Calculated properties

crystal, case, theory, remark, log10 of the uptake rate on TiSi2(001) over that on HfO2 at 150 °C, log10 of the uptake rate on TiSi2(001) over that on HfO2 at 250 °C
bare C54-TiSi2(001) versus amorphous HfO2 with 6.7 OH per nm², "initial uptake of tetrakis(dimethylamido)hafnium after the inhibitor butanethiol (100 Pa; a layer with a one-molecule gap in each cell wherever it stays), precursor at 10 Pa", transition-state theory on r²SCAN+rVV10 (no better than guessing on published processes), "this method missed its lab check on sticking probabilities; first steps on ideal surfaces, not a film's selectivity; one patch of a glass that a learned potential made; the slab has a lower form; this approach missed its lab check on selectivity; uptake on HfO2 is rough; uptake on TiSi2(001) is rough", -29.4, -25.7